We ran r2SCAN+rVV10 on a Ga dangling bond back-bonded to three N atoms near the interface of Si3N4 on the polar faces of GaN (0.6 Å into the GaN from interface 1, the Ga face, (0001), of GaN against Si3N4, total charge 0, reaction: among the atoms of Ga-H + HF, a step that breaks Ga-H, Ga-F, Si-F and N-H and forms Ga-F and H-H) (remark: one path at one site in one model; a more direct path may be much lower; not checked against measurements) and found that its E_TS − [E(neutral passivated site) + E(HF, gas)] is 0.53 eV.